* antipolar Pbca-ZrO2 with 6.25% of the host cations replaced by lanthanum and 1.56% of the oxygen sites left vacant to compensate, epitaxial constraint: polar phase (111), biaxial strain -3%, orientation of lowest energy for this phase, 1 SQS, Zr30La2O63: r2SCAN (remark: not checked against measurements) energy relative to the polar orthorhombic Pca2_1 film 5.4 meV per formula unit